Simulation summary

PW6B95-D3(BJ)//ωB97X-D3(BJ) predicts that an intermediate of the gas-phase ligand exchange AlH(CH3)2 + AlI3 → Al(CH3)2I + AlHI2 (singlet, with both the old and the new bonds) (remark: not checked against measurements) has an enthalpy at 298 K relative to the separated reactants of -143.6 kJ/mol.
PBE0-D3(BJ)//ωB97X-D3(BJ) gives the Zn(CH3)2···OH pre-reaction complex for gas-phase abstraction leading to Zn(CH2)(CH3) + H2O (spin doublet) (remark: not checked against measurements) an enthalpy at 298 K relative to the separated reactants of -128.6 kJ/mol.
PBE0-D3(BJ)//ωB97X-D3(BJ) gives an intermediate of the gas-phase ligand exchange MoF6 + Al(N(CH3)2)3 → Mo(N(CH3)2)F5 + Al(N(CH3)2)2F (spin multiplicity 1, containing both the breaking and the forming bonds) (remark: not checked against measurements) an enthalpy at 298 K relative to the separated reactants of -137.4 kJ/mol.
PW6B95-D3(BJ)//ωB97X-D3(BJ) gives the reactant complex of the gas-phase oxygen transfer RhCp + N2O → RhOCp + N2 (on the triplet surface) (remark: not checked against measurements) an enthalpy at 298 K relative to the separated reactants of -71.8 kJ/mol.
PBE0-D3(BJ)//ωB97X-D3(BJ) gives the reactant complex of the gas-phase oxidative addition Rh(acac) + NH3 → RhH(acac)(NH2) (triplet; acac: acetylacetonate) (remark: not checked against measurements; a ground state's spin is unsure) an enthalpy at 298 K relative to the separated reactants of -109.1 kJ/mol.
ωB97M-V//ωB97X-D3(BJ) gives the pre-reaction complex of the gas-phase ligand exchange IrF6 + BH3 → IrHF5 + BH2F (quartet spin state) (remark: not checked against measurements; strong spin-orbit coupling is left out) an enthalpy at 298 K relative to the separated reactants of -99.9 kJ/mol.
PW6B95-D3(BJ)//ωB97X-D3(BJ) predicts that the reactant complex of the gas-phase protolysis MoO2Cl2 + CH3OH → MoO2(CH3O)Cl + HCl (singlet) (remark: not checked against measurements) has an enthalpy at 298 K relative to the separated reactants of -42.3 kJ/mol.
PW6B95-D3(BJ)//ωB97X-D3(BJ) gives the gas-phase adduct of InF3 with HCl preceding protonolysis to InClF2 and HF (singlet state) (remark: not checked against measurements) an enthalpy at 298 K relative to the separated reactants of -46.7 kJ/mol.
ωB97M-V//ωB97X-D3(BJ) predicts that the product complex of the gas-phase ligand exchange SnCl4 + AlH(CH3)2 → SnHCl3 + Al(CH3)2Cl (singlet) (remark: not checked against measurements) has an enthalpy at 298 K relative to the separated reactants of -150.6 kJ/mol.
PBE0-D3(BJ)//ωB97X-D3(BJ) gives the reactant complex of the gas-phase reaction HfCpCl3 + Si(OCH3)(OSiH3)3 → Hf(CH3O)Cl3 + Si(OSiH3)3(cyclo[CHCHCHCHCH]) (singlet; second reactant: a molecular model of a methoxy group; surface modeled: silica) (remark: not checked against measurements) an enthalpy at 298 K relative to the separated reactants of -26.9 kJ/mol.
r²SCAN-D4//ωB97X-D3(BJ) gives the reactant complex of the gas-phase reaction HN(CH3)2 + SiCl(OSiH3)3 → HCl + Si(OSiH3)3(N(CH3)2) (singlet; second reactant: a molecular model of a chloride; surface modeled: silica) (remark: not checked against measurements) an enthalpy at 298 K relative to the separated reactants of -26.4 kJ/mol.
ωB97M-V//ωB97X-D3(BJ) gives the product complex of the gas-phase ligand exchange Nb(CH3O)5 + Al(CH3)3 → Nb(CH3O)4(CH3) + Al(CH3O)(CH3)2 (singlet) (remark: not checked against measurements) an enthalpy at 298 K relative to the separated reactants of -188.7 kJ/mol.
r²SCAN-D4//ωB97X-D3(BJ) gives the pre-reaction adduct for gas-phase formation of Hf(OSiH3)Cl3 and HCl from HfCl4 and SiH3OH (singlet; second reactant: a molecular model of a lone silanol, in its smallest model; surface modeled: silica) (remark: not checked against measurements) an enthalpy at 298 K relative to the separated reactants of -63.1 kJ/mol.
PW6B95-D3(BJ)//ωB97X-D3(BJ) gives the product complex for the gas-phase abstraction reaction RuOF4 + CH3 → RuOF3 + CH3F (spin doublet) (remark: not checked against measurements) an enthalpy at 298 K relative to the separated reactants of -241.8 kJ/mol.
PBE0-D3(BJ)//ωB97X-D3(BJ) gives an intermediate of the gas-phase ligand exchange Ir(acac)(CO)2 + AlCl3 → IrCl(CO)2 + Al(acac)Cl2 (singlet, with both the old and the new bonds; acac: acetylacetonate) (remark: not checked against measurements) an enthalpy at 298 K relative to the separated reactants of -127.9 kJ/mol.
ωB97M-V//ωB97X-D3(BJ) gives an intermediate of the gas-phase ligand exchange MoH2Cp2 + Al(CH3)3 → MoH2(CH3)Cp + Al(CH3)2Cp (spin multiplicity 1, containing both the breaking and the forming bonds) (remark: not checked against measurements) an enthalpy at 298 K relative to the separated reactants of 169.5 kJ/mol.
PW6B95-D3(BJ)//ωB97X-D3(BJ) gives the reactant complex of the gas-phase ligand exchange Ir(C2H4)2Cp + Al(CH3)3 → Ir(C2H4)2(CH3) + Al(CH3)2Cp (singlet) (remark: not checked against measurements) an enthalpy at 298 K relative to the separated reactants of -59.5 kJ/mol.
r²SCAN-D4//ωB97X-D3(BJ) gives the reactant complex of the gas-phase insertion TiCpCl3 + SiCl2 → Ti(SiCl3)CpCl2 (singlet state) (remark: not checked against measurements) an enthalpy at 298 K relative to the separated reactants of -29.3 kJ/mol.
r²SCAN-D4//ωB97X-D3(BJ) predicts that the reactant complex of the gas-phase oxygen transfer RhCl(CO) + N2O → RhOCl(CO) + N2 (triplet) (remark: not checked against measurements) has an enthalpy at 298 K relative to the separated reactants of -30.1 kJ/mol.
PBE0-D3(BJ)//ωB97X-D3(BJ) gives the pre-reaction complex of the gas-phase ligand exchange NbF5 + SiH2Cl2 → NbHF4 + SiHCl2F (singlet state) (remark: not checked against measurements) an enthalpy at 298 K relative to the separated reactants of -19.5 kJ/mol.
PW6B95-D3(BJ)//ωB97X-D3(BJ) predicts that the product complex of the gas-phase ligand exchange Cu(acac)2 + Zn(C2H5)2 → Cu(C2H5)(acac) + Zn(C2H5)(acac) (doublet; acac: acetylacetonate) (remark: not checked against measurements) has an enthalpy at 298 K relative to the separated reactants of -60.4 kJ/mol.
ωB97M-V//ωB97X-D3(BJ) gives the HfCl4···CH3 pre-reaction complex for gas-phase abstraction leading to HfCl3 + CH3Cl (spin doublet) (remark: not checked against measurements; strong spin-orbit coupling is left out) an enthalpy at 298 K relative to the separated reactants of -17.2 kJ/mol.
PBE0-D3(BJ)//ωB97X-D3(BJ) gives the pre-reaction adduct for gas-phase formation of Si(OCH3)3(CHCH2CH3) and Si(OH)(OSiH3)3 from Si(OCH3)3(CH2CH2CH3) and Si(O)(OSiH3)3 (doublet; second reactant: a molecular model of a non-bridging oxygen, which is an Si-O radical; surface modeled: silica) (remark: not checked against measurements) an enthalpy at 298 K relative to the separated reactants of -43.3 kJ/mol.
PBE0-D3(BJ)//ωB97X-D3(BJ) gives an intermediate in the oxidative addition reaction RhCl(CO) + SiH2Cl2 → RhH(SiHCl2)Cl(CO) in the gas phase (triplet electronic state, with both the bonds the reaction breaks and those it forms) (remark: not checked against measurements) an enthalpy at 298 K relative to the separated reactants of -49.6 kJ/mol.